1. elementary step RhCl(PF3)2* → RhCl(PF3)* + PF3* on Rh(211) at an Al precoverage of 5.6 nm⁻², supercell area of 1.78 nm²: harmonic transition-state theory on r²SCAN+rVV10//rev-vdW-DF2 (remark: the same calculation in rev-vdW-DF2 missed its lab check on clean surfaces' barriers; the slab's lower magnetic state isn't used; may be too fast, as any rise to the separated fragments isn't counted) log10 of the fraction of gas-phase collisions with the surface that lead to reaction at 300 °C 0.0
2. monoclinic hafnium oxide, sulfur–strontium defect pair (S_O–Sr_Hf), charge -2, on the O site with 3 Hf at 2.04 to 2.14 Å, atom: Sr with 6 O at 2.28 to 2.51 Å and 1 S at 2.77 Å, part of the defect: PBEsol ΔSCF on r²SCAN geometries (remark: such values missed their lab check, which had only other elements) ΔEB(Sr 3d) relative to Sr_Hf (q = -2) 0.15 eV
3. amorphous In-Zn oxide (In:Zn = 5:1), O atom (bonded to 3 In and 1 Zn at 1.99 to 2.37 Å) (the lower in coupling of 2 such), defect-free, quenched sample 6: HSE06 on r²SCAN geometries (remark: such values missed their lab check; a learned potential made the glass) nuclear quadrupole coupling constant C_Q of ¹⁷O -2.75 MHz
4. hydroxylated β-Ga2O3(010) (5.8 terminal OH/nm², 5.8 bridging OH/nm²), Ti atom (in C6H18N3Ti; bonded to 3 N, and to 3 O of the surface) of the adsorbed product of the step O-H* + Ti(NMe2)4 → O-Ti(NMe2)3* + HNMe2, adsorbate coverage of 0.73 per nm²: HSE06 ΔSCF on r²SCAN+rVV10 geometries (remark: not checked against measurements; the product may have lower forms; less sure for a transition metal in a compound) core-level Ti 2p3/2 binding-energy shift (relative to Ti bonded to 4 N in gaseous Ti(NMe2)4) 1.12 eV
5. quartz (silica) (P3221), sulfur–tin defect pair (S_O–Sn_Si), charge +3, spin 1/2, about C1 symmetry, nucleus: O with 1 S at 1.55 Å and 1 Si at 1.75 Å, 1.55 Å from the atom with the most spin: r²SCAN on HSE06 geometries (remark: in a test radical the isotropic part was over 25% off the all-electron value) isotropic part of the ¹⁷O hyperfine tensor -25.1 MHz, anisotropic part b of the ¹⁷O hyperfine interaction (A∥ = a_iso + 2b) -25.8 MHz
6. Hf(cyclo[CCHCHCHCH])Cp(NH) adsorbed on Hf/N-terminated HfN(100): rev-vdW-DF2 (remark: this method missed its lab check) formation energy taking Hf(s), CH4(g), NH3(g) and H2(g) as the reference states 6.75 eV
7. amorphous 2:1:3 indium-gallium-zinc oxide, Zn atom (bonded to 4 O; 3.56 Å from the defect) at an O vacancy holding one H (charge -1; as H on metal; the missing O was bonded to 2 In and 2 Zn; nearest metals In at 1.4 Å, In at 2.3 Å, Zn at 2.4 Å, Zn at 3.1 Å and Zn at 3.1 Å): r2SCAN meta-GGA (remark: not checked against measurements; a learned potential made the glass; it may ionize in a larger cell; metals trap two of the electrons, and in HSE06 such forms are almost never as stable as charge +1; without the cell's charged background, about 0.2 eV higher per unit of positive charge; with the core hole its sign may differ) initial-state Zn 1s core-level binding energy shift relative to the Zn average in the defect-free film -0.23 eV, initial-state ΔBE(Zn 1s) vs. the same atom without the defect -0.22 eV
8. CHC(O)O(ads) on Ir(100): rev-vdW-DF2 nearest-neighbour C_ads–Ir_surf distance 2.08 Å, nearest-neighbour O_ads–Ir_surf distance 2.10 Å, C–H bond distance in the adsorbate 1.10 Å, adsorbate C–C bond length 1.48 Å, largest C-O bond length inside the adsorbate 1.43 Å
9. Ta2N (P-31m), interstitial S, another low site, S next to 6 Ta and 1 N, host N displaced off the lattice sites, 2.07 Å from the nearest ideal Ta site: r2SCAN meta-GGA Bader charge on S -1.54 e, sulfur atomic volume V from Bader partitioning 14.6 Å³
10. monoclinic ZrO2 (P21/c), Ni on Zr's site, charge 0, spin 1, about C1 symmetry, nucleus: O with 1 Ni at 2.10 Å and 3 Zr at 2.10 to 2.22 Å, 2.1 Å from the atom with the most spin: PBEsol on HSE06 geometries (remark: a lower, rearranged state exists; not a gapped ground state in this method) isotropic part of the ¹⁷O hyperfine tensor -25.2 MHz, anisotropic part b of the ¹⁷O hyperfine interaction (A∥ = a_iso + 2b) -7.67 MHz, oxygen-17 quadrupole coupling constant (QCC) -2.41 MHz, net unpaired spin inside the atomic Voronoi polyhedron 0.105 electrons
11. silicon (amorphous, hydrogenated, 10 at.% H, cell formula H12Si108), reaction Si-H + NH3 → Si-NH2 + H2 of one molecule with one Si-H bond, scissile Si–H bond of 1.5 Å, picked for low TS energy, attacked Si bound to H at 1.50 Å and Si at 2.32, 2.36, 2.37 Å, leaving H bound to 1 Si: r²SCAN on r²SCAN+rVV10 geometries (remark: barely checked against measurements; a learned potential made the glass; probably about 0.2 eV too low, to judge by coupled cluster on molecules; the highest of 2 saddles) activation energy relative to the molecule's lowest-energy state next to the bond 0.86 eV
12. p(2×1)-O/W(110) (0.5 ML, threefold hollow), surface O atom (bonded to 3 W, and to Mo of the adsorbate; 0.1 Å above the adsorbate-free surface's top heavy atom) beside reacted Mo(CO)6 (split into C5MoO5 (on O) and CO (on W)), adsorbate coverage of 0.88 per nm²: r²SCAN on r²SCAN+rVV10 geometries (remark: other products may be lower) initial-state Bader charge of O (no core hole) -1.20 e, Bader charge of O with the core hole (hole charge included) -0.81 e
13. glassy In2O3, O atom (bonded to 4 In at 2.09 to 2.38 Å), quenched sample no. 6, free of defects: HSE06 on r²SCAN geometries (remark: such values missed their lab check; a learned potential made the glass) nuclear quadrupole coupling constant C_Q of ¹⁷O 2.78 MHz
14. uncovered (111) face of copper, C atom (in C2H6N; bonded to 3 H and N; one of 2 alike) of the adsorbed product of the step Ta(NMe2)5 → Ta(NMe2)4* + NMe2*, adsorbate coverage of 1.14 per nm²: r²SCAN ΔSCF on r²SCAN+rVV10 geometries (remark: its lab check passed, but had no case like this; the product may have lower forms; the hole is probably overscreened in this small cell) binding energy of the C 1s photoemission line (zero at the Fermi level, calibrated using one measured line) 285.33 eV
15. hydroxylated (0001) surface of α-Al2O3 with a bridging OH density of 15.3 nm⁻², C atom (in C5CrO5; bonded to O and Cr; one of 5 alike) of the adsorbed product of the step Cr(CO)6 → Cr(CO)5* + CO, adsorbate coverage of 0.73 per nm²: r²SCAN on r²SCAN+rVV10 geometries (remark: the product may have lower forms) initial-state Bader charge of C (no core hole) 0.91 e, full span of initial-state C 1s XPS shifts within the set of like atoms (highest − lowest) 0.41 eV
16. ZrO2 (polar orthorhombic Pca2₁) doped with In on 6.25% of the cation sublattice and charge-balanced by vacancies on 1.56% of O sites, epitaxially strained to the (001) plane of the polar phase at -2% biaxial strain, in its own lowest-energy orientation, single Zr30In2O63 SQS: r²SCAN+rVV10 (remark: not checked against measurements) total energy relative to the ferroelectric orthorhombic (Pca2_1) film -24.7 meV per formula unit